Calculated properties

Formula & Space group & Method & Calculated lowest direct bandgap [eV] \\
\hline
Mg$_2$ZnO$_3$ & I4/mmm & GW (G0W0 from PBEsol) & 5.343 \\